Computed values

When Bi$_{3}$VO$_{7}$ (P$\bar{1}$) is calculated with r2SCAN, the energy of formation is -1.77 eV per atom. When CaLaCrMoO$_{6}$ (Pc) is calculated with HSE06, the energy of formation is -2.72 eV per atom. We ran r2SCAN on Sr$_{2}$CuSi (Amm2) and found that its energy of formation is -0.30 eV per atom. We ran r2SCAN on Sr$_{3}$InO (Pm$\bar{3}$m) and found that its energy of formation is -1.46 eV per atom. When CdSnAsP (I212121) is calculated with r2SCAN, the energy of formation is -0.19 eV per atom. We ran r2SCAN on LaAg$_{2}$Al$_{3}$ (P6/mmm) and found that its energy of formation is -0.41 eV per atom. We ran r2SCAN on Sr3Fe2O4Cl2 (I4/mmm) and found that its energy of formation is -2.41 eV per atom. When LuAl(BO$_{3}$)$_{2}$ (R$\bar{3}$) is calculated with HSE06, the energy of formation is -3.02 eV per atom. We ran r2SCAN on Zn$_{7}$Hf$_{8}$SbF$_{48}$ (P$\bar{1}$) and found that its energy of formation is -3.45 eV per atom. We ran r²SCANh on Cu$_{16}$Ga$_{15}$BTe$_{16}$S$_{16}$ (P1) and found that its energy of formation is -0.51 eV per atom. We ran HSE06+D3 on bismuth selenide (Bi$_{2}$Se$_{3}$) (R$\bar{3}$m) and found that its energy of formation is -0.42 eV per atom. Experiment gives it a formation enthalpy of -139.95 kJ/mol. When Cu$_{3}$TaTe$_{2}$Se$_{2}$ (Cmm2) is calculated with HSE06+D3, the energy of formation is -0.40 eV per atom.